Computed values

Q: What does HSE06 + spin-orbit coupling give for WMo₂Se₂S₄ (P3m1)?
A: The intrinsic c-axis thermopower at 600 K is 1089 μV K⁻¹ and the intrinsic c-axis thermopower at 900 K is 660 μV K⁻¹.

Task: estimate the HSE06 + spin-orbit coupling result for ordered W₀.₇₅Mo₀.₂₅Se₂ (P6̄m2).
Answer: undoped thermopower at 600 K with ∇T along a -93 μV K⁻¹, undoped thermopower at 900 K with ∇T along a -1 μV K⁻¹, intrinsic c-axis thermopower at 600 K -677 μV K⁻¹ and intrinsic c-axis thermopower at 900 K -417 μV K⁻¹

Q: What does r²SCAN + spin-orbit coupling give for In4Se3S (P63mc) (remark: The undoped crystal's own electrons and holes change the coefficient by 10 μV/K or more up to 10¹⁸ per cm³ at 900 K, and the second set's often at heavier doping and lower temperature too. Those values hang on the gap, and on giving electrons and holes the same relaxation time. r2SCAN usually makes a gap too narrow. HSE06 gives these bands a gap of 1.25 eV)?
A: The undoped thermopower at 600 K with ∇T along a is -675 μV K⁻¹ and the undoped thermopower at 900 K with ∇T along a is -459 μV K⁻¹.

Task: estimate the r²SCAN + spin-orbit coupling result for BaSr₂Sb₂ (P3̄m1) (remark: The undoped crystal's own electrons and holes change the coefficient by 10 μV/K or more up to 10¹⁸ per cm³ at 900 K, and the second set's often at heavier doping and lower temperature too. Those values hang on the gap, and on giving electrons and holes the same relaxation time. r2SCAN usually makes a gap too narrow. HSE06 gives these bands a gap of 1.58 eV).
Answer: undoped thermopower at 600 K with ∇T along a -640 μV K⁻¹ and intrinsic c-axis thermopower at 600 K -83 μV K⁻¹

Q: What does HSE06 + spin-orbit coupling give for ordered Ca₂Ge₀.₅Si₀.₅ (R3̄m)?
A: The Seebeck coefficient at zero doping and T = 600 K is -658 μV K⁻¹ and the Seebeck coefficient at zero doping and T = 900 K is -445 μV K⁻¹.

Task: estimate the r²SCAN + spin-orbit coupling result for SrYAuSe3 (P21/m) (remark: The undoped crystal's own electrons and holes change the coefficient by 10 μV/K or more up to 10¹⁹ per cm³ at 600 K and up to 10¹⁹ at 900 K, and the second set's often at heavier doping and lower temperature too. Those values, of which some even have their sign reversed, hang on the gap, and on giving electrons and holes the same relaxation time. r2SCAN usually makes a gap too narrow. HSE06 gives these bands a gap of 0.91 eV).
Answer: thermopower S (undoped, best-conducting direction, 300 K) 0 μV K⁻¹

Q: What does HSE06 + spin-orbit coupling give for BiTe (P-3m1)?
A: The undoped thermopower at 900 K with ∇T along a is -24 μV K⁻¹, the intrinsic c-axis thermopower at 300 K is -17 μV K⁻¹, the intrinsic c-axis thermopower at 600 K is -64 μV K⁻¹ and the intrinsic c-axis thermopower at 900 K is -134 μV K⁻¹.

Task: estimate the r²SCAN + spin-orbit coupling result for AgP3S6 (P2/c).
Answer: thermopower S (undoped, best-conducting direction, 900 K) 63 μV K⁻¹

Task: estimate the r²SCAN + spin-orbit coupling result for MgGa₂Se₂S₂ (R3̄m).
Answer: Seebeck coefficient at zero doping and T = 900 K -869 μV K⁻¹

Q: What does r²SCAN + spin-orbit coupling give for K₃BP₂ (C2/c)?
A: The thermopower S (undoped, best-conducting direction, 900 K) is -878 μV K⁻¹, the zero-doping Seebeck coefficient at 900 K in the second most conductive principal direction is -531 μV K⁻¹ and the thermopower S at 900 K (undoped, direction of third-highest electrical conductivity) is -30 μV K⁻¹.

Task: estimate the HSE06 + spin-orbit coupling result for LaTe₃ (Cmcm).
Answer: undoped thermopower at 300 K with ∇T along a 0 μV K⁻¹, undoped thermopower at 900 K with ∇T along a -1 μV K⁻¹, intrinsic c-axis thermopower at 300 K 0 μV K⁻¹ and intrinsic c-axis thermopower at 900 K -1 μV K⁻¹

Task: estimate the r²SCAN + spin-orbit coupling result for Hf₂CuGe₄ (Cmcm) (remark: The undoped crystal's own electrons and holes change the coefficient by 10 μV/K or more up to 10²¹ per cm³ at 300 K, up to 10²¹ at 600 K and up to 10²¹ at 900 K, and the second set's often at heavier doping and lower temperature too. Those values hang on the overlap, and on giving electrons and holes the same relaxation time).
Answer: Seebeck coefficient at zero doping and T = 300 K 6 μV K⁻¹, Seebeck coefficient at zero doping and T = 600 K 9 μV K⁻¹ and Seebeck coefficient at zero doping and T = 900 K 12 μV K⁻¹

Task: estimate the HSE06 + spin-orbit coupling result for Ba₅As₂OS (Cmc2₁).
Answer: undoped thermopower at 900 K with ∇T along a -10 μV K⁻¹

Task: estimate the HSE06 + spin-orbit coupling result for SrYAgS₃ (C2/m).
Answer: thermopower S (undoped, best-conducting direction, 900 K) -66 μV K⁻¹

Q: What does r²SCAN + spin-orbit coupling give for tungstenite (WS₂) (P6₃/mmc) (remark: The undoped crystal's own electrons and holes change the coefficient by 10 μV/K or more up to 10¹⁸ per cm³ at 900 K, and the second set's often at heavier doping and lower temperature too. Those values hang on the gap, and on giving electrons and holes the same relaxation time. r2SCAN usually makes a gap too narrow. HSE06 gives these bands a gap of 1.60 eV)?
A: The Seebeck coefficient at zero doping and T = 600 K is -107 μV K⁻¹.

Task: estimate the HSE06 + spin-orbit coupling result for SnSiP₃ (Pnma).
Answer: undoped b-axis Seebeck coefficient at 900 K -9 μV K⁻¹